formula; symmetry; functional; result
NaBaInP2; I-4m2; HSEsol; "computed least direct gap 0.95 eV; density 4.59 g/cm³"
CsReF₆ (cesium rhenium fluoride); P1̄; HSE; computed least direct gap 1.99 eV
MnAlO₃(OH); Pmn2₁; r2SCAN+U; computed least direct gap 2.02 eV
NaGaBr₂Cl₂; Cmcm; HSE; computed least direct gap 4.38 eV
Cs₂AgAuF₆ (cesium silver gold fluoride); I4/mmm; HSE; computed least direct gap 1.24 eV
ZnMnWBr7; C2/m; r2SCAN+U+rVV10; computed least direct gap 3.51 eV
Mg₃As₂Cl₁₂; Cm; HSE; computed least direct gap 5.14 eV
BaMn2S3; Cmcm; GGA-PBE; computed least direct gap 0.81 eV
Rb₂HgTe (rubidium mercury telluride); Fm3̄m; HSE; computed least direct gap 2.58 eV
SrGe₂S₅; C2; r²SCAN; computed least direct gap 2.97 eV
HfONH; Pnma; HSE; computed least direct gap 3.95 eV
Lu₂B₄O₈(C₂O₄); C2; HSE; computed least direct gap 5.41 eV
Cs₄RbAu₅ intermetallic; I4/m; GGA-PBE; computed least direct gap 2.24 eV
Tl₃SbTeSe₂; Cm; HSE; "computed least direct gap 1.37 eV; computed band gap with spin-orbit coupling 0.99 eV"
MnWMoO₇ (manganese tungsten molybdenum oxide); R3; r2SCAN+U; computed least direct gap 2.64 eV
Fr2Se2; P-62m; HSE; computed least direct gap 2.01 eV